Calculated properties

r2SCAN+SOC run on CaYAuGe (F-43m), (110) surface, 5.0 Å film finished: CBM depth below vacuum = 2.85 eV
DFT (LDA) run on Ge9Si2C (P3m1, trigonal), Bi replacing Si (site 2 of 2), 1-in-6 replacement finished: density of states within about 0.4 eV of the Fermi energy = 0.160 states/eV per atom
DFT-r2SCAN run on Ta5Ru (P4/mmm) finished: density of states within about 0.4 eV of the Fermi energy = 0.724 states/eV per atom
DFT-HSE06 run on CaZn4Al2 (I4/mmm, tetragonal), neutral vacant Ca site, 28-atom simulation cell, with respect to the elemental phases (remark: doubtful: it includes the strain energy of another functional's geometry) finished: ΔEf = 1.15 eV
r2SCAN+D3(BJ)-ATM run on Pd15CuIn4 (P4/mmm, tetragonal), neutral vacant Pd site (site 6 of 6), 40-atom simulation cell, with respect to the elemental phases (remark: doubtful: it includes the strain energy of another functional's geometry) finished: ΔEf = 1.20 eV
PBEsol+DMFT run on VCo2Ge (I4/mmm, tetragonal) finished: largest screened d-shell local moment in the paramagnetic phase = 0.580 μB, largest instantaneous d-shell magnetic moment = 1.859 μB, mass enhancement factor = 1.930
optB88-vdW run on CaPdCd (001) surface (Pnma, orthorhombic), film 8.4 angstroms in thickness (remark: doubtful: it includes the strain energy of another functional's geometry) finished: γ_surf = 1.04 J/m^2
DFT-HSE06 run on SrCo4Ge6, (001) slab, slab thickness of about 8 Å, indexed in the ordered cell, Ge atoms nearest the surface replaced with Si finished: computed minimum direct energy gap = 0.257 eV
DFT-r2SCAN run on Mg4RhPd2Ag (R-3m, rhombohedral), neutral vacant Ag site, 32 atoms per supercell finished: density of states within about 0.4 eV of the Fermi energy = 0.387 states/eV per atom
DFT-r2SCAN run on SrIrBN (P4/nmm, tetragonal) finished: atomic volume = 14.3 Å3/atom
SOGGA run on CdZn2S3 (Cc, monoclinic) (remark: doubtful: it includes the strain energy of another functional's geometry) finished: enthalpy of formation = -0.70 eV/atom
DFT-r2SCAN run on Rh3In (I4/mmm) finished: computed VBM–CBM gap = 0.00 eV
DFT-HSE06 run on Ca2ScCu9 (C2/m), (100) surface, 12.2 Å film (remark: doubtful: it includes the strain energy of another functional's geometry) finished: γ_surf = 0.89 J/m^2
PBEsol+U run on Zn4SeTe3 (P3m1, trigonal) finished: computed maximum gap around the Fermi energy = 0.761 eV, computed energy gap between occupied and unoccupied states = 0.761 eV
HSE12s run on Cs2ZnSi (Cmcm, orthorhombic) finished: effective mass of electrons = 0.47 m₀
DFT-PBEsol run on monoclinic Ba2TiO4, Sc replacing Ba (6-fold site), 1-in-8 replacement (remark: doubtful: a label or description may not fit the structure that was computed) finished: average of the 6 shortest interatomic distances from the doping site = 2.452 angstrom
BLYP run on NbNiAs (001) surface (Pnma, orthorhombic), film 10.8 angstroms in thickness (remark: doubtful: it includes the strain energy of another functional's geometry) finished: γ_surf = 1.03 J/m^2
DFT (LDA) run on InGa2TeSe2 (Cm, monoclinic), nanosheet, 1 monolayer (remark: doubtful) finished: ionization potential = 5.35 eV
PBEsol+SOC run on MnAl (Pm-3m, cubic), Sn replacing Mn, 1-in-16 replacement (remark: doubtful: the result may owe much to the strain of another method's geometry) finished: total spin magnetic moment of the cell = 36.76 μB, largest local spin magnetic moment μ_spin = 2.717 μB
r2SCAN+rVV10 run on Al2SbBi (110) surface (I-42d, tetragonal), film 8.8 angstroms in thickness finished: computed VBM–CBM gap = 0.83 eV
rev-vdW-DF2 run on SrCaGaSi (Amm2, orthorhombic), W replacing Ca, 1-in-7 replacement finished: substitutional energy = 4.08 eV
HLE17 run on MgLuAlO4 (R3m), neutral Mg-on-Al antisite, 28-atom cell finished: computed maximum gap around the Fermi energy = 5.366 eV, computed energy gap between occupied and unoccupied states = 0.000 eV
HSE06+BSE run on HfSnPtS6 (P312, trigonal), nanosheet, 1 monolayer finished: binding energy of the first direct exciton = 0.848 eV, photon energy of the first optically allowed exciton resonance = 1.783 eV
DFT-r2SCAN run on CaMnRuP2 (F222, orthorhombic) finished: density of states within about 0.4 eV of the Fermi energy = 0.478 states/eV per atom, spin polarisation near the Fermi level = -38.98 %, largest local spin magnetic moment μ_spin = 1.717 μB
DFT-r2SCAN run on Hg3ZnSe2Te2 (R3m, rhombohedral) finished: cell length a = 4.418 angstrom, unit cell dimension c = 43.66 angstrom
r2SCAN-L run on Al2MoO6 (P42/mnm), (001) surface, 4.3 Å film finished: ionization potential = 5.76 eV
DFT-PBEsol run on Ca3La5Se8 (R-3m, rhombohedral), neutral vacant Ca site, 32-atom simulation cell, with respect to the elemental phases finished: ΔEf = 2.16 eV
vdW-DF-cx run on MgSc2In (110) surface (Pmmm, orthorhombic), film 10.3 angstroms in thickness (remark: doubtful: it includes the strain energy of another functional's geometry) finished: γ_surf = 1.34 J/m^2
AM05 run on BaSnO3 (11-20) surface (R-3, rhombohedral), film 11.4 angstroms in thickness finished: ionization potential = 5.10 eV [experimental value: BaSnO3 (Pm-3m): ionisation energy 7.01 eV]
DFT-r2SCAN run on NbRuAu (Cmcm), neutral Nb vacancy, 36-atom cell, from the pure elements finished: ΔEf = 2.72 eV
DFT-HSE06 run on UIr2 (Fd-3m, cubic), La replacing U, 1-in-8 replacement (remark: doubtful: it includes the strain energy of another functional's geometry) finished: substitutional energy = 0.18 eV
DFT-r2SCAN run on NiAs-type TiSe (P63/mmc), Cr substituting for Ti, 1 in 18 (remark: doubtful: the cells may be in different spin or electronic states, so their differences needn't come from the stated change) finished: density of states within about 0.4 eV of the Fermi energy = 0.701 states/eV per atom